Task: estimate the ωB97X-D3(BJ) result for the gas-phase protolysis TaH3Cp2 + CH3C(O)OH → TaH2(CH3C(O)O)Cp2 + H2.
Answer: first reactant's reacting Ta–H bond length 1.77 Å, Mayer bond order of the first reactant's reacting tantalum–hydrogen bond 0.92, Hirshfeld atomic charge on tantalum in reactant 1 0.25 e, H–O interatomic distance for the bond undergoing reaction in the second reactant 0.97 Å and Mayer bond order of the reacting H-O bond in the second reactant 0.95

Q: What does ωB97X-D3(BJ) give for the transition state of the gas-phase protolysis TaH2Cp2(OH) + H2O → TaHCp2(OH)2 + H2 (singlet path)?
A: The breaking Ta–H bond length is 1.96 Å, the Mayer bond order of the breaking Ta–H bond is 0.49, the breaking H–O bond length is 1.32 Å, the Mayer bond order of the breaking H–O bond is 0.35, the forming Ta–O bond length is 2.20 Å and the Mayer bond order (MBO) of the Ta–O bond being formed is 0.55.

Q: What does ωB97X-D3(BJ) give for TaHCl4 + BH3 → TaH2Cl3 + BH2Cl (gas-phase ligand exchange)?
A: The length of the newly formed Ta–H bond in the first product is 1.74 Å, the BO_Mayer(Ta–H) of the new bond in product 1 is 0.98 and the charge on Ta in the first product from Hirshfeld population analysis is 0.57 e.

Q: What does ωB97X-D3(BJ) give for TaH2I3 + AlH3 → TaH3I2 + AlH2I (gas-phase ligand exchange)?
A: The length of the newly formed Ta–H bond in the first product is 1.72 Å, the BO_Mayer(Ta–H) of the new bond in product 1 is 0.95, the charge on Ta in the first product from Hirshfeld population analysis is 0.38 e, the length of the newly formed Al–I bond in the second product is 2.45 Å, the MBO of the newly formed Al–I bond in product 2 is 1.20 and the q_Hirshfeld(Al) in product 2 is 0.46 e.

Q: What does ωB97X-D3(BJ) give for the transition state of the gas-phase insertion TaH3Cp2 + SiF2 → TaH2(SiHF2)Cp2 (singlet path)?
A: The breaking Ta–H bond length is 1.82 Å, the Mayer bond order of the breaking Ta–H bond is 0.52, the forming Ta–Si bond length is 2.86 Å, the Mayer bond order (MBO) of the Ta–Si bond being formed is 0.78, the forming Si–H bond length is 1.78 Å and the Mayer bond order (MBO) of the Si–H bond being formed is 0.39.

Task: estimate the ωB97X-D3(BJ) result for TaH2Cl3 + SiH4 → TaH3Cl2 + SiH3Cl (gas-phase ligand exchange).
Answer: length of the newly formed Ta–H bond in the first product 1.73 Å, BO_Mayer(Ta–H) of the new bond in product 1 0.95, charge on Ta in the first product from Hirshfeld population analysis 0.52 e, length of the newly formed Si–Cl bond in the second product 2.05 Å, MBO of the newly formed Si–Cl bond in product 2 1.13 and q_Hirshfeld(Si) in product 2 0.34 e